Calculated properties

| crystal | space group | system | experiment | theory | remark | result |
|---|---|---|---|---|---|---|
| trigonal MnFe$_{2}$Co$_{4}$Ni$_{2}$ | P3m1, trigonal | - | - | PBEsol | doubtful | elastic constant C13 96.92 GPa; elastic constant C33 436.1 GPa; elastic constant C44 78.72 GPa; largest spin moment on one atom 2.216 μB; Poisson's ratio (Hill average) 0.305; longitudinal speed of sound in a polycrystal 6.050 km/s |
| trigonal Cd$_{2}$Mg$_{2}$SSe$_{3}$ | P3m1, trigonal | - | - | PBEsol | - | elastic constant C13 38.05 GPa; elastic constant C33 78.72 GPa; elastic constant C44 13.68 GPa; Poisson's ratio (Hill average) 0.366; longitudinal speed of sound in a polycrystal 4.113 km/s; transverse speed of sound in a polycrystal 1.888 km/s |
| Li5PTe | P4/mmm | on the lattice of Li5PSe | - | LDA | - | elastic constant C13 44.37 GPa; elastic constant C33 93.95 GPa; elastic constant C44 60.99 GPa; Poisson's ratio (Hill average) 0.228; longitudinal speed of sound in a polycrystal 5.922 km/s; transverse speed of sound in a polycrystal 3.514 km/s |
| Al3Pd2U | P6/mmm, hexagonal | - | ordered moment 0.85 μB (hexagonal, for U) | r2SCAN | not the ground state | elastic constant C13 72.94 GPa; elastic constant C33 256.6 GPa; elastic constant C44 74.29 GPa; largest spin moment on one atom 2.458 μB; Poisson's ratio (Hill average) 0.249; longitudinal speed of sound in a polycrystal 5.208 km/s |
| Pb3Ge2O7 | R-3c | - | - | PBEsol | - | elastic constant C13 26.09 GPa; elastic constant C33 103.6 GPa; elastic constant C44 15.15 GPa; Poisson's ratio (Hill average) 0.300; longitudinal speed of sound in a polycrystal 2.290 km/s; transverse speed of sound in a polycrystal 1.223 km/s |
| SrLa2SnO6 | R-3 | - | - | WC | - | elastic constant C13 39.08 GPa; elastic constant C33 135.3 GPa; elastic constant C44 37.08 GPa; Poisson's ratio (Hill average) 0.285; longitudinal speed of sound in a polycrystal 5.100 km/s; transverse speed of sound in a polycrystal 2.796 km/s |
| rhombohedral Y$_{2}$SSe$_{2}$ | R3m, rhombohedral | - | - | vdW-DF2 | - | elastic constant C13 10.91 GPa; elastic constant C33 31.53 GPa; elastic constant C44 5.37 GPa; Poisson's ratio (Hill average) 0.291 |
| tetragonal ScPt$_{2}$Cd | P4/mmm, tetragonal | - | - | PBEsol | - | elastic constant C13 114.7 GPa; elastic constant C33 263.0 GPa; elastic constant C44 68.68 GPa; Poisson's ratio (Hill average) 0.362 |
| tetragonal Mg$_{2}$Sc$_{2}$Mn | I4/mmm, tetragonal | - | - | PBEsol | - | elastic constant C13 43.67 GPa; elastic constant C33 65.21 GPa; elastic constant C44 48.49 GPa; largest spin moment on one atom 1.140 μB; Poisson's ratio (Hill average) 0.277; longitudinal speed of sound in a polycrystal 5.570 km/s |
| hexagonal Co$_{4}$PdNi | P-6m2, hexagonal | - | - | PBEsol | - | elastic constant C13 135.3 GPa; elastic constant C33 412.2 GPa; elastic constant C44 89.46 GPa; largest spin moment on one atom 1.770 μB; Poisson's ratio (Hill average) 0.297; longitudinal speed of sound in a polycrystal 6.141 km/s |
| LiBa2AgAs2 | P-6m2 | - | - | N12 | - | elastic constant C13 24.29 GPa; elastic constant C33 56.45 GPa; elastic constant C44 28.87 GPa; Poisson's ratio (Hill average) 0.217; longitudinal speed of sound in a polycrystal 3.804 km/s; transverse speed of sound in a polycrystal 2.286 km/s |
| Sr3Bi2Se4Te2 | R-3m | - | - | r2SCAN+D3(BJ) | - | elastic constant C13 22.05 GPa; elastic constant C33 45.31 GPa; elastic constant C44 24.42 GPa; Poisson's ratio (Hill average) 0.238 |
| trigonal IrCo$_{4}$Ni$_{3}$ | P3m1, trigonal | - | - | PBEsol | - | elastic constant C13 137.8 GPa; elastic constant C33 440.7 GPa; elastic constant C44 98.63 GPa; largest spin moment on one atom 1.712 μB; Poisson's ratio (Hill average) 0.296; longitudinal speed of sound in a polycrystal 5.976 km/s |
| tetragonal Pd$_{5}$Co$_{2}$Sn | I4/mmm, tetragonal | - | - | PBEsol | - | elastic constant C13 163.1 GPa; elastic constant C33 236.2 GPa; elastic constant C44 87.43 GPa; largest spin moment on one atom 1.982 μB; Poisson's ratio (Hill average) 0.341; longitudinal speed of sound in a polycrystal 5.010 km/s |
| K2HgSiSe4 | I-42m | - | - | PBEsol | - | elastic constant C13 10.05 GPa; elastic constant C33 71.65 GPa; elastic constant C44 7.26 GPa; Poisson's ratio (Hill average) 0.296; longitudinal speed of sound in a polycrystal 2.831 km/s; transverse speed of sound in a polycrystal 1.524 km/s |
| Ca4BiS2Cl | I4/mmm | - | - | PBEsol | - | elastic constant C13 17.38 GPa; elastic constant C33 96.23 GPa; elastic constant C44 22.28 GPa; Poisson's ratio (Hill average) 0.236; longitudinal speed of sound in a polycrystal 4.733 km/s; transverse speed of sound in a polycrystal 2.783 km/s |
| rhombohedral Sr$_{2}$AsI | R-3m, rhombohedral | - | - | r2SCAN | - | elastic constant C13 16.63 GPa; elastic constant C33 44.08 GPa; elastic constant C44 17.26 GPa; Poisson's ratio (Hill average) 0.238; longitudinal speed of sound in a polycrystal 3.522 km/s; transverse speed of sound in a polycrystal 2.066 km/s |
| tetragonal Ag$_{2}$CuAl | P4/mmm, tetragonal | with the lattice vectors of Ni$_{2}$CuAl | - | HSE06 | - | elastic constant C13 428.5 GPa; elastic constant C33 428.5 GPa; elastic constant C44 214.7 GPa; Poisson's ratio (Hill average) 0.416; longitudinal speed of sound in a polycrystal 6.882 km/s; transverse speed of sound in a polycrystal 2.605 km/s |
| rhombohedral ordered LuTe$_{0.5}$S$_{0.5}$ | R-3m, rhombohedral | - | - | HSE06 | - | elastic constant C13 58.24 GPa; elastic constant C33 139.7 GPa; elastic constant C44 59.79 GPa; Poisson's ratio (Hill average) 0.314; longitudinal speed of sound in a polycrystal 3.782 km/s; transverse speed of sound in a polycrystal 1.970 km/s |
| Pb3CdSe4 | R-3m | - | - | PBEsol | - | elastic constant C13 45.76 GPa; elastic constant C33 80.62 GPa; elastic constant C44 31.86 GPa; Poisson's ratio (Hill average) 0.319; longitudinal speed of sound in a polycrystal 3.318 km/s; transverse speed of sound in a polycrystal 1.711 km/s |
| Y2PdMn3Sn4 | P-4m2 | - | - | r2SCAN | - | elastic constant C13 55.25 GPa; elastic constant C33 93.06 GPa; elastic constant C44 14.43 GPa; largest spin moment on one atom 4.238 μB; Poisson's ratio (Hill average) 0.363; longitudinal speed of sound in a polycrystal 3.572 km/s |
| SrCu2S2 | I4/mmm | - | - | r2SCAN | - | elastic constant C13 50.58 GPa; elastic constant C33 134.4 GPa; elastic constant C44 18.35 GPa; Poisson's ratio (Hill average) 0.333; longitudinal speed of sound in a polycrystal 4.734 km/s; transverse speed of sound in a polycrystal 2.366 km/s |
| rhombohedral K$_{2}$CdSnI$_{6}$ | R3, rhombohedral | - | - | PBEsol | - | elastic constant C13 15.58 GPa; elastic constant C33 20.96 GPa; elastic constant C44 6.14 GPa; Poisson's ratio (Hill average) 0.376; longitudinal speed of sound in a polycrystal 2.475 km/s; transverse speed of sound in a polycrystal 1.104 km/s |
| tetragonal LaPt$_{2}$Ni | P4/mmm, tetragonal | - | - | PBEsol | - | elastic constant C13 122.4 GPa; elastic constant C33 238.0 GPa; elastic constant C44 59.33 GPa; Poisson's ratio (Hill average) 0.333; longitudinal speed of sound in a polycrystal 4.034 km/s; transverse speed of sound in a polycrystal 2.020 km/s |